LiNiOF2 (space group P21/c) by r2SCAN+U => average net Bader charge per Li atom 0.91 e, average net Bader charge per Ni atom 1.44 e, average net Bader charge per O atom -0.72 e, average net Bader charge per F atom -0.81 e
TaCr2 (space group Fd-3m) by r2SCAN => average net Bader charge per Ta atom 0.72 e, average net Bader charge per Cr atom -0.36 e